Simulation summary

## cubic Fr₂KYI₆ (Fm3̄m)
DFT-PBEsol results
remark: without LO-TO splitting
maximum zone-center phonon frequency (no LO-TO splitting): 170 cm-1